Computed values

With r2SCAN, we obtain for a neutral gallium-on-nitrogen antisite in ordered Sc3.5Ga1.5N [Cmmm, No. 65] (24 atoms/cell) an average outward displacement of the defect's nearest neighbors of 0.035 Å and a largest host-atom relaxation distance of 0.641 Å. With r2SCAN, we obtain for a neutral missing cesium atom in CsNa2As [Pmmn, No. 59] (32 atoms/cell) an average outward displacement of the defect's nearest neighbors of -0.066 Å and a largest host-atom relaxation distance of 0.218 Å. Calculations on a neutral missing platinum atom (site 4 of 5) in Pt12Pd3Ga [P4/mmm, No. 123] (32 atoms/cell) with r2SCAN yield an average outward displacement of the defect's nearest neighbors of -0.045 Å and a largest host-atom relaxation distance of 0.115 Å. With r2SCAN, we obtain for a neutral W vacancy in WPt6In [P4/mmm] (32-atom cell) an average outward displacement of the defect's nearest neighbors of 0.011 Å and a largest host-atom relaxation distance of 0.067 Å. Calculations on a neutral O vacancy (site 1 of 3) in V3O7 [Pmmn] (40-atom cell) with r2SCAN+D3(BJ) yield an average outward displacement of the defect's nearest neighbors of 0.885 Å and a largest host-atom relaxation distance of 0.885 Å. With PBEsol, we obtain for a neutral antimony-on-gold antisite (4-fold site) in Au3Sb2 [P21/c, No. 14] (30 atoms/cell) an average outward displacement of the defect's nearest neighbors of 0.154 Å and a largest host-atom relaxation distance of 1.035 Å. Calculations on a neutral O vacancy (site 5 of 6) in Zn3InFeO6 [R3m] (33-atom cell) with PBEsol (remark: not the ground state) yield an average outward displacement of the defect's nearest neighbors of -0.108 Å and a largest host-atom relaxation distance of 0.244 Å. Calculations on a neutral Cu vacancy in Ca3Pt3Cu [Cmcm] (42-atom cell) with r2SCAN yield an average outward displacement of the defect's nearest neighbors of 0.019 Å and a largest host-atom relaxation distance of 0.042 Å. Calculations on a neutral silver-on-scandium antisite in ScAg2Zn [P4mm, No. 99] (32 atoms/cell) with r2SCAN yield an average outward displacement of the defect's nearest neighbors of -0.032 Å and a largest host-atom relaxation distance of 0.070 Å. Calculations on a neutral Nb vacancy in TaNbSn [I4mm] (27-atom cell) with r2SCAN yield an average outward displacement of the defect's nearest neighbors of -0.008 Å and a largest host-atom relaxation distance of 0.078 Å. Calculations on a neutral Sr vacancy in SrRuZnP [P4/nmm] (32-atom cell) with r2SCAN yield an average outward displacement of the defect's nearest neighbors of 0.017 Å and a largest host-atom relaxation distance of 0.062 Å. Calculations on a neutral missing antimony atom in nickel diantimonide [Pa-3, No. 205] (24 atoms/cell) with r2SCAN yield an average outward displacement of the defect's nearest neighbors of 0.072 Å and a largest host-atom relaxation distance of 0.115 Å.